Ga2AlAs3 (gallium aluminum arsenide) (space group Imm2) (+1.6% axial strain in the [010] direction) was studied in HSE06@PBE, where its calculated bandgap energy equals 1.50 eV.
Within GW (G0W0 from PBE), HfGeO4 (space group Cmmm) is found to have a calculated bandgap energy of 3.52 eV.
Within DFT-PBE, ZrSi2O6 (space group C2/c) is found to have a calculated bandgap energy of 4.96 eV.
diamond-cubic Si (space group Fd-3m) (at 1.5 GPa) was studied in r2SCAN+rVV10, where its calculated bandgap energy equals 0.71 eV. Measurements on Si (diamond structure, Fd-3m) at ambient pressure find a band gap of 1.12 eV.
Within HSE06@PBE, LaYNb2O8 (lanthanum yttrium niobium oxide) (space group C2) is found to have a calculated bandgap energy of 5.72 eV.
PbSc2B2Se7 (space group R32) was studied in vdW-DF-cx, where its calculated bandgap energy equals 1.92 eV.
the Au-In-Bi compound Au2In3Bi (space group R3m) was studied in PW91, where its calculated bandgap energy equals 0.00 eV.
Within B3LYP, CuAlSiSe4 (space group I-4) is found to have a calculated bandgap energy of 3.15 eV.
Ca2NH (space group P-3m1) (at the lattice parameters of Ca2NF) was studied in HSE06@PBE, where its calculated bandgap energy equals 2.79 eV.
Mo4S4SeTe3 (space group P3m1) (+1% biaxial strain in the (0001) plane) was studied in revPBE, where its calculated bandgap energy equals 0.00 eV.
Within optB88-vdW, Zn2AsBr (space group P3m1) is found to have a calculated bandgap energy of 0.00 eV.
ordered Sc0.5In0.5N (space group C2/m) (-0.75% equibiaxial strain in (001)) was studied in DFT-PBEsol, where its calculated bandgap energy equals 1.44 eV.
HfSi2O6 (space group C222) was studied in DFT-HSE06, where its calculated bandgap energy equals 6.70 eV.
ordered GaP0.4As0.4Sb0.2 (space group Imm2) was studied in DFT-r2SCAN, where its calculated bandgap energy equals 0.84 eV.
BN (space group F-43m) (-2.4% biaxial strain in the (001) plane, other dimensions held) was studied in revPBE+D3(BJ), where its calculated bandgap energy equals 4.29 eV. Experimentally, unstrained BN (β, F-43m) has a band gap of 6.27 eV (indirect).
Ba2AlTaO6 (space group P4/mmm) was studied in GW (G0W0 from PBEsol), where its calculated bandgap energy equals 2.54 eV.
ordered In0.5Ga0.5P0.5Sb0.5 (space group P2221) (at the lattice parameters of InGaAsSb) was studied in DFT-r2SCAN, where its calculated bandgap energy equals 0.00 eV.
Within DFT-PBEsol, a sheet of CrPS4 is found to have a calculated bandgap energy of 0.62 eV.
InNbO4 (indium niobium oxide) (space group Cmmm) was studied in MS2, where its calculated bandgap energy equals 2.42 eV.
SbNbO4 (space group Cmmm) (at 4 GPa) was studied in HSEsol (remark: doubtful: the step to a band edge, which was taken from another method's bands, may not hold here), where its calculated bandgap energy equals 0.85 eV. In experiments on SbNbO4 (Pna21) at ambient pressure, the band gap is 3.1 eV (powder).
Within DFT-PBEsol, KBiTi2O6 (potassium bismuth titanium oxide) (space group P4/mmm) (at 5 GPa) is found to have a calculated bandgap energy of 1.92 eV. Measurements on K0.5Bi0.5TiO3 (alloy, P4mm) at ambient pressure find an optical gap of 3.01 eV (ceramic, direct, (αhν)^2 plot, UV-visible Tauc plot).
Within DFT-PBE, ordered Rb0.5K0.5CaF3 (space group Fm-3m) (+3% axial strain in the [001] direction) is found to have a calculated bandgap energy of 6.16 eV.
Within DFT-r2SCAN, Cs2IBr (space group R-3m) is found to have a calculated bandgap energy of 4.46 eV.
cubic perovskite SrSnO3 was studied in r2SCAN0, where its calculated bandgap energy equals 4.45 eV. When SrSnO3 (Pnma) is measured, the band gap is 4.16 eV.